Computed values

formula	symmetry	method	shear elastic modulus [GPa]	Young's modulus of elasticity [GPa]
HfZnGa2	P4/mmm	DFT (PBEsol)	71	176
ordered ScGa0.5Al2.5	P4/mmm	r²SCAN+rVV10	78	184
Pa3Ge	Pm-3m	DFT (PBEsol)	54	140
K4Na12In4GeTe12	I23	DFT (r2SCAN)	6	15
magnesium metatitanate	R-3c	DFT (r2SCAN)	103	265
antifluorite lithium telluride	Fm-3m	DFT (r2SCAN)	20	48
NH4In4IBr4	P-4	r²SCAN+rVV10	8.3	21.5
AgGa2Si2As5	C2	DFT (r2SCAN)	41	105
Ti3Zn4Al5	Pmmm	DFT (r2SCAN)	88	210
wurtzite-derived cadmium germanium nitride	-	DFT (r2SCAN)	75.6	196
Li3Sn3S8	R-3m	r²SCAN+rVV10	18	49
ZnGa2GeN4	P-42m	DFT (r2SCAN)	108	274
LaMgZnNbN4	P1	DFT (r2SCAN)	59	150
Ti2N2ICl	Pmma	r²SCAN+rVV10	18	45
AgCu2TaTe4	P-42m	r²SCAN+rVV10	19	47
ScHfB4	Immm	DFT (PBEsol)	236	528
manganese(II) titanate-II	-	r²SCAN+U	75	197
ordered Ge0.8Si0.2Te	R3m	r²SCAN+rVV10	31	73
Tl3AlSi2Te6	P-31c	r²SCAN+rVV10	12	33
RbCuTeS3	P21/c	r²SCAN+rVV10	16	39
YThGeAs	R3m	r²SCAN+rVV10	51	127
CdMnFe4O8	F-43m	r²SCAN+U	57	153
YSi3O	P-3m1	DFT (r2SCAN)	68	168
Sc4SbSeBr4	P3m1	DFT (r2SCAN)	12	29